HSE06 hybrid DFT gives a Si dangling bond (backed by three O) with added O near the interface of SiO2 on Si0.75Ge0.25(001) strained to Si (3.6 Å from interface 2 on the amorphous SiO₂ side) (remark: one site in one model; the site was built around H, so may be tight; a lower structure may be missing; the passivant also bonds to other atoms; not checked against measurements) a passivation reaction energy (negative if exothermic) exchanging atoms with O2 molecules (Fermi level at mid-gap of Si0.75Ge0.25) of -3.23 eV and a passivation reaction energy (negative if exothermic) from H2O, releasing H2 (Fermi level at mid-gap of Si0.75Ge0.25) of -0.62 eV.